Simulation summary

With r2SCAN, we obtain for the 193Ir Mössbauer spectrum of ZnIrNiY2 (#44) an isomer shift against Ir metal (Ir) of 1.70 mm/s.
Calculations on the 193Ir Mössbauer spectrum of IrNi3 (#139) with r2SCAN yield an isomer shift against Ir metal (Ir) of 0.70 mm/s.
With r2SCAN, we obtain for the 193Ir Mössbauer spectrum of Zr6Ir2N (P21/c) an isomer shift against Ir metal (Ir) of 2.80 mm/s.
Calculations on the 193Ir Mössbauer spectrum of SrRuIrB2 (I-4m2) with r2SCAN yield an isomer shift against Ir metal (Ir) of 0.60 mm/s.
Calculations on the 193Ir Mössbauer spectrum of La8Ir3Au3N (R-3m) with r2SCAN yield an isomer shift against Ir metal (Ir) of 3.57 mm/s.
With r2SCAN, we obtain for the 193Ir Mössbauer spectrum of IrRuAcGe2 (#119) an isomer shift against Ir metal (Ir) of -0.47 mm/s.
With r2SCAN, we obtain for the 193Ir Mössbauer spectrum of NiIrPt2 (Cmmm) an isomer shift against Ir metal (Ir) of -0.11 mm/s.
With r2SCAN, we obtain for the 193Ir Mössbauer spectrum of filled skutterudite Ir4BaAs12 an isomer shift against Ir metal (Ir) of -0.35 mm/s.
With r2SCAN, we obtain for the 193Ir Mössbauer spectrum of Sn3IrBa (#107) an isomer shift against Ir metal (Ir) of -0.42 mm/s.
Calculations on the 193Ir Mössbauer spectrum of Fe6RhIr (P4/mmm) with r2SCAN yield an isomer shift against Ir metal (Ir) of 0.75 mm/s.
With r2SCAN, we obtain for the 193Ir Mössbauer spectrum of Y3IrAg2In3 (P-62m) an isomer shift against Ir metal (Ir) of 0.43 mm/s.
Calculations on the 193Ir Mössbauer spectrum of IrRhNi2 (#25) with r2SCAN yield an isomer shift against Ir metal (Ir) of 0.84 mm/s.
With r2SCAN, we obtain for the 193Ir Mössbauer spectrum of Zr4RhIr2 (R-3m) an isomer shift against Ir metal (Ir) of 2.40 mm/s.
With r2SCAN, we obtain for the 193Ir Mössbauer spectrum of PdIrNi2Si2 (#99) an isomer shift against Ir metal (Ir) of -1.39 mm/s.
With r2SCAN, we obtain for the 193Ir Mössbauer spectrum of InIr2La6 (#12) an isomer shift against Ir metal (Ir) of 2.50 mm/s.
Calculations on the 193Ir Mössbauer spectrum of KRuIrO6 (P312) with r2SCAN yield an isomer shift against Ir metal (Ir) of 0.66 mm/s.
Calculations on the 193Ir Mössbauer spectrum of GaZnIrRu (#216) with r2SCAN yield an isomer shift against Ir metal (Ir) of -0.90 mm/s and a quadrupole splitting (Ir) of 0.00 mm/s.
Calculations on the 193Ir Mössbauer spectrum of IrCrF6 (#148) with r2SCAN yield an isomer shift against Ir metal (Ir) of -3.24 mm/s.
With r2SCAN, we obtain for the 193Ir Mössbauer spectrum of In2AgIrBa (#123) an isomer shift against Ir metal (Ir) of -0.19 mm/s.
With r2SCAN, we obtain for the 193Ir Mössbauer spectrum of IrBa2F8 (#12) an isomer shift against Ir metal (Ir) of -1.78 mm/s.
With r2SCAN, we obtain for the 193Ir Mössbauer spectrum of PtIr2 (#164) an isomer shift against Ir metal (Ir) of -0.12 mm/s.
Calculations on the 193Ir Mössbauer spectrum of ZnIrRh6 (#12) with r2SCAN yield an isomer shift against Ir metal (Ir) of 0.77 mm/s.
With r2SCAN, we obtain for the 193Ir Mössbauer spectrum of In3IrMg3Ge2 (#189) an isomer shift against Ir metal (Ir) of -0.07 mm/s.
With r2SCAN, we obtain for the 193Ir Mössbauer spectrum of IrNi3Mg2Si4 (#115) an isomer shift against Ir metal (Ir) of 0.67 mm/s.
Calculations on the 193Ir Mössbauer spectrum of LaIr2Si2N (I4/mmm) with r2SCAN yield an isomer shift against Ir metal (Ir) of 0.02 mm/s.
Calculations on the 193Ir Mössbauer spectrum of Ir2TaAl (P4/mmm) with r2SCAN yield an isomer shift against Ir metal (Ir) of 0.42 mm/s.
Calculations on the 193Ir Mössbauer spectrum of InIr4B4 (#86) with r2SCAN yield an isomer shift against Ir metal (Ir) of -0.18 mm/s.
With r2SCAN, we obtain for the 193Ir Mössbauer spectrum of IrHf (#11) an isomer shift against Ir metal (Ir) of 1.40 mm/s.
Calculations on the 193Ir Mössbauer spectrum of Zn2Ir2Ba (#139) with r2SCAN yield an isomer shift against Ir metal (Ir) of 1.70 mm/s.
With r2SCAN, we obtain for the 193Ir Mössbauer spectrum of Mg3Ir2Al7 (C2/c) an isomer shift against Ir metal (Ir) of 0.47 mm/s.
With r²SCAN+rVV10, we obtain for the 193Ir Mössbauer spectrum of IrLa6Te5 (#12) an isomer shift against Ir metal (Ir) of 3.36 mm/s.
With r2SCAN, we obtain for the 193Ir Mössbauer spectrum of Sn4Zn3IrBa2 (#115) an isomer shift against Ir metal (Ir) of -0.58 mm/s.